amorphous In-Ga oxide (In:Ga = 3:1), In atom (with a share of the trapped electrons; neighbours O at 2.08, 2.22, 2.26 and 2.29 Å; nearest metal In at 2.88 Å; 1.91 Å from the defect) at an O vacancy (charge 0; the missing O was bonded to 3 In and 1 Ga; nearest metals In at 1.9 Å, In at 2.2 Å, In at 2.5 Å, Ga at 3.1 Å and Ga at 3.5 Å) by LAK ΔSCF on r2SCAN geometries (remark: not checked against measurements; a learned potential made the glass; it may ionize in a larger cell; includes a lasting rearrangement of the glass) => core-level In 3d binding-energy shift (relative to its element's mean in the defect-free film) -0.57 eV
gaseous SiH2(CH3)(N(CH3)2) by ωB97X-D3(BJ) => dipole moment 1.14 D
GaEt3 adsorbed on Si(100)-(2×1), with one F on each dimer atom, intact molecule, surface coverage 0.85 nm^-2 by RPBE-D3//r2SCAN+rVV10 (remark: not checked against measurements; at best metastable, as a reacted form is lower in r2SCAN+rVV10) => adsorption energy (negative if bound) -0.38 eV
the reaction CHCCHCCH* → CHCCHCC* + H* on Al/Ir-terminated IrAl(110) by rev-vdW-DF2 (remark: not checked against measurements) => reaction energy (each species adsorbed separately) 0.14 eV
gas-phase dissociative ionization e⁻ + SiH2(OSiMe3) → SiH(OSiMe3) + H⁺ + 2 e⁻ by PBE0-D3(BJ)//ωB97X-D3(BJ) (remark: not checked against measurements) => thermochemical threshold energy at 0 K 16.14 eV
gaseous SeCl(OiPr), name: chloro(isopropoxo)selenium by binary-encounter-Bethe (BEB) theory on Hartree-Fock orbitals with an ωB97M-V threshold (remark: not checked against measurements) => total electron-impact ionization cross section at 10 eV 0.262 Å², total electron-impact ionization cross section at 12 eV 0.694 Å², total electron-impact ionization cross section at 15 eV 1.98 Å², total electron-impact ionization cross section at 20 eV 5.43 Å², total electron-impact ionization cross section at 30 eV 10.5 Å², total electron-impact ionization cross section at 50 eV 14.9 Å²
Si(CF₃)₃(g) dissociating to Si(CF₃)₂(g) and CF₃(g) by r2SCAN-D4//ωB97X-D3(BJ) (remark: not checked against measurements) => bond dissociation energy at 0 K 2.46 eV
polar o-Hf₀.₅Zr₀.₅O₂ with 3.12% of the cations replaced by Ba and 1.56% of the O sites left vacant as compensation, mechanically free, single Zr₁₆Hf₁₅BaO₆₃ SQS, monodomain, long axis as 1, polarization as 3, sign of P taken from the fluorite reference by r²SCAN (remark: not checked against measurements) => piezoelectric constant d33 -1.7 pm/V, piezoelectric constant d31 -3.8 pm/V, piezoelectric constant d32 -3.1 pm/V, piezoelectric constant d15 -4.0 pm/V, piezoelectric constant d24 6.8 pm/V, piezoelectric constant d33,f of a clamped film (along c) -3.69 pm/V
gaseous IrCl⁻, quartet, anion of: iridium monochloride by r2SCAN-D4//ωB97X-D3(BJ) (remark: a ground state's spin is unsure) => electronic energy of the doublet relative to the quartet 0.22 eV
OH-covered monoclinic HfO₂(1̄11) (2.3 terminal OH nm⁻², 2.3 bridging OH nm⁻²), band of the Hf-O stretch of OH bonded to Hf (mixed with the torsion of OH bonded to Hf; 2 modes per cell) at the reacting site before the step O-H* + HfI4 → O-HfI3* + HI, cell area 1.3 nm² by r2SCAN+rVV10 => mean length of the stretching bonds 2.037 Å, Cartesian force constant between the bond's two atoms (along the bond) 12.6 eV/Å²
a-SiO₂ slab with 4.1 surface OH per nm², (tert-butylimido)tris(dimethylamido)tantalum adsorbed, 1.45 nm² supercell by transition-state theory on HSE06-D3(BJ)//r2SCAN+rVV10 (remark: not checked against measurements; one patch of a glass that a learned potential made; the slab has a lower form) => Arrhenius activation energy of molecular desorption (250 °C) 1.45 eV, log10 of the rate constant of molecular desorption in s⁻¹ (150 °C) 2.9, log10 of the rate constant of molecular desorption in s⁻¹ (250 °C) 6.3, log10 of the rate constant of molecular desorption in s⁻¹ (350 °C) 8.5, log10 of the rate constant of molecular desorption in s⁻¹ (450 °C) 10.1
gaseous SiBr(OMe)3, name: bromotrimethoxysilane by binary-encounter-Bethe (BEB) theory on Hartree-Fock orbitals with an ωB97M-V threshold (remark: not checked against measurements) => electron-impact ionization rate coefficient (Maxwellian electrons, kT = 2 eV) 3e-16 m³/s, electron-impact ionization rate coefficient (Maxwellian electrons, kT = 3 eV) 2.8e-15 m³/s, electron-impact ionization rate coefficient (Maxwellian electrons, kT = 5 eV) 2e-14 m³/s, electron-impact ionization rate coefficient (Maxwellian electrons, kT = 10 eV) 1.1e-13 m³/s
isolated system of one neutral phosphorus atom and one neutral antimony atom, minimum-energy electronic state among those found by scalar-relativistic r2SCAN => highest occupied orbital energy (1.3 Å apart) -4.60 eV, highest occupied orbital energy (1.4 Å apart) -5.03 eV, highest occupied orbital energy (1.5 Å apart) -5.45 eV, highest occupied orbital energy (1.6 Å apart) -5.81 eV, highest occupied orbital energy (1.8 Å apart) -6.33 eV, highest occupied orbital energy (2 Å apart) -6.65 eV
Ge dangling bond (backed by two Si and one Ge) with added F near the interface of SiO2 on relaxed Si0.25Ge0.75(001), 0.9 Å from interface 1 on the Si₀.₂₅Ge₀.₇₅ side by r²SCAN (remark: one site in one model; the site was built around H, so may be tight; a lower structure may be missing; not checked against measurements) => passivation reaction energy (negative if exothermic) exchanging atoms with F2 molecules (Fermi level at mid-gap of Si0.25Ge0.75) -3.95 eV, passivation reaction energy (negative if exothermic) from HF, releasing 1/2 H2 (Fermi level at mid-gap of Si0.25Ge0.75) -1.13 eV
gas-phase reaction CHBr3 → CHBr2 + Br by a collision-limit estimate on PBE0-D3(BJ) (remark: not checked against measurements) => log10 of an upper bound on the high-pressure rate constant in s⁻¹ (200 °C) -9.1, log10 of an upper bound on the high-pressure rate constant in s⁻¹ (300 °C) -4.5, log10 of an upper bound on the high-pressure rate constant in s⁻¹ (400 °C) -1.2
aqueous conversion of [Fe(C3H4N2)(OH)(H2O)4]⁺ (octahedral, quintet, ligand bound by 1 ring N, protonated at ring N) to [Fe(C3H4N2)(OH)(H2O)3]⁺ (trigonal bipyramidal, quintet, ligand bound by 1 ring N, protonated at ring N), balanced by liquid water; ligand, in any protonation state: pyrazole by LC-ωPBE-D3(BJ)/SMD//B3LYP-D4 with no outer waters (remark: not checked against measurements) => standard Gibbs energy change at 25 °C -1.2 kJ/mol